wurtzite AlN (P6$_3$mc), pair made of a boron substitutional on aluminum and interstitial hydrogen, total spin moment of 1 μB in the 0 charge state and 0 μB in the -1 charge state, with a metastable structure in the -1 charge state by hybrid DFT (HSE06) (remark: one charge is never the lowest (negative U)) -> total mass-weighted distortion ΔQ (0/-1) 1.52 amu^½ Å, largest shift in atomic position between the relaxed 0 and -1 charge states 0.16 Å
hexagonal GaN, pair made of a lithium substitutional on gallium and a scandium substitutional on gallium, charge 0, spin 1, about Cs symmetry, nucleus: Ga with 4 N at 1.93 to 1.95 Å, 1.95 Å from the atom with the most spin, mean of 2 alike by DD-PBE0 on HSE06 geometries (remark: the isotropic part lacks core polarization) -> Fermi contact term for ⁶⁹Ga -48.7 MHz, axial hyperfine coupling constant b of ⁶⁹Ga (with A∥ = a + 2b) 0.72 MHz